First-principles data

Sn3CGe2 [I-4m2]; LDA; bulk modulus B_0: 73 GPa
scheelite lutetium orthovanadate; optB88-vdW (remark: doubtful: it includes the strain energy of another functional's geometry); heat of formation: -3.33 eV atom⁻¹
PbSn3O6 [R3]; r2SCAN (remark: doubtful: the cell and its end members may not have kept one structure); ΔH_mix relative to Pb2O3 (R-3) and Sn2O3 (R-3): 141.1 meV atom⁻¹
In4PAsSb2 [Pmm2], +0.5% equibiaxial strain in (001); r2SCAN; volume: 31.1 Å³/atom
NiAs-type magnesium selenide [P63/mmc]; RPA@r²SCAN; E − E_WZ: 5.33 meV atom⁻¹
AgIrLa2 [P4/mmm]; r²SCAN+D3(BJ)+SOC; volume: 24.4 Å³/atom
LiCu2Si [Fm-3m], at 10 GPa; PBEsol; density of states N(E) averaged over approximately E_F ± 0.2 eV: 0.208 states/eV per atom; average band velocity magnitude at E_F: 11.06 10⁵ m/s; Hill shear modulus: 76.85 GPa; Hill-averaged Young's modulus: 199.3 GPa; C11: 207.8 GPa; C12: 141.2 GPa
MnCd3Se4 [R3m]; HSE12s (remark: not the ground state); directionally averaged hole effective mass (harmonic mean): 0.337 m0; Hill shear modulus: 16.70 GPa; Hill-averaged Young's modulus: 45.22 GPa; C11: 79.20 GPa; C12: 40.67 GPa; C13: 35.27 GPa
Ag2LiSO4F [P-42m]; r2SCAN; volume: 12.8 Å³/atom
SnPbSSe [R3m]; CAM-B3LYP (remark: doubtful: it relaxed to a cell whose proportions differ from the given one's by over 8%); theoretical E_g^dir: 3.368 eV
GaPtCa2O6 [R-3], at p = 8 GPa; HSE06; volume: 10.8 Å³/atom
Co4VTiTa6 [Amm2]; PBEsol; volume: 14.6 Å³/atom
Ti3Cr2 [R-3m]; BEEF-vdW; density of states N(E) averaged over approximately E_F ± 0.2 eV: 1.063 states/eV per atom; Hill shear modulus: 63.33 GPa; Hill-averaged Young's modulus: 166.5 GPa; C11: 236.8 GPa; C12: 121.1 GPa; C13: 94.56 GPa
InScRb2Br6 [R-3]; optPBE-vdW (remark: without LO-TO splitting); highest optical phonon frequency at Γ: 214 cm⁻¹
In2Al2NP3 [Pmm2], +3% uniaxial strain along [010]; HISS; volume: 19.8 Å³/atom
zirconium monogermanide (ZrGe) [P63/mmc]; PBEsol; theoretical E_gap: 0.00 eV [lab value: ZrGe (Pnma): band gap 0 eV (metallic, no gap)]
AgLi3Br3I [Cm]; r2SCAN; mean distance d_avg of the 4 nearest atoms from the Li site: 2.596 Å
AlIn4As4Sb [R3m]; PBEsol (remark: without LO-TO splitting); highest optical phonon frequency at Γ: 340 cm⁻¹
Au3Ba2Si [Pmm2]; HSE06; heat of formation: -0.62 eV atom⁻¹
Si2Sb2Te5Se [P1]; rVV10; volume: 32.3 Å³/atom
Sr6S5Te [C2/m]; PBEsol; theoretical E_g^dir: 2.376 eV
Zn2MgS3 [P3m1]; GLLB-SC; theoretical E_gap: 4.02 eV
HfCuInSe3 [Cmcm]; PBEsol (remark: without LO-TO splitting); highest optical phonon frequency at Γ: 213 cm⁻¹
PbSi5C6 [C222]; r2SCAN; directionally averaged hole effective mass (harmonic mean): 0.489 m0; Hill shear modulus: 165.6 GPa; Hill-averaged Young's modulus: 390.1 GPa; Poisson's ratio (Voigt–Reuss–Hill average): 0.178; polycrystalline longitudinal sound velocity: 9.102 km s⁻¹
B2 HfCo [Pm-3m], fixed CoIn cell; MACE-MPA-0 (machine-learned potential) (remark: without LO-TO splitting); highest optical phonon frequency at Γ: 142 cm⁻¹
copper selenite (CuSeO3) [P21/m]; PBEsol; heat of formation: -0.51 eV atom⁻¹ [lab value: CuSeO3 (phase not stated): formation enthalpy -386.9 kJ/mol (single crystal, 298.15 K, solution calorimetry)]
ScGaRb2O4 [P2/m]; HSE06; average electron effective mass: 0.35 m0
calcium peroxide (CaO2) [C2/c]; r2SCAN; unit cell dimension a: 7.086 Å; unit cell dimension b: 3.557 Å; lattice parameter c: 6.691 Å; ρ_calc: 3.242 g cm⁻³; mean nearest-neighbor separation: 1.789 Å; β (conventional cell): 118.9 degrees [lab value: CaO2 (I4/mmm): density 3.23 g/cm³]
VWMoRu [F-43m]; r2SCAN; density of states N(E) averaged over approximately E_F ± 0.2 eV: 0.903 states/eV per atom; average band velocity magnitude at E_F: 3.497 10⁵ m/s; Hill shear modulus: 121.2 GPa; Hill-averaged Young's modulus: 318.1 GPa; C11: 457.0 GPa; C12: 194.0 GPa
MgAs2 [I4122]; mTASK; average electron effective mass: 0.30 m0
GaIn3As3Sb [Pm], under uniaxial strain of +1.5% in the [001] direction; SCAN; theoretical E_gap: 0.00 eV
AlIn3As2Sb2 [P3m1]; optB88-vdW (remark: doubtful: it includes the strain energy of another functional's geometry); heat of formation: -0.16 eV atom⁻¹